Formula; System; Method; Remark; Oxygen-17 isotropic hyperfine coupling (HFC) [MHz]; Principal ¹⁷O hyperfine coupling constant of smallest magnitude [MHz]; ¹⁷O HFC tensor principal value of intermediate magnitude [MHz]; Principal value of A(¹⁷O) with the largest magnitude [MHz]
InGaZnO₄ (amorphous, quench rate = 3 K/ps); "O atom (neighbours Ga at 1.83 Å (which has 4 O), Ga at 1.87 Å (3 O), In at 2.19 Å (5 O); 3.03 Å from the defect) at an O vacancy (charge +1; the missing O was bonded to 1 In, 1 Ga and 1 Zn; nearest metals Ga at 1.9 Å, In at 2.1 Å, Zn at 2.2 Å, Ga at 3.6 Å and Ga at 3.7 Å)"; r²SCAN; "not checked against measurements; a learned potential made the glass; this form is never the stable one in HSE06"; -57.4; -47.7; -47.8; -76.7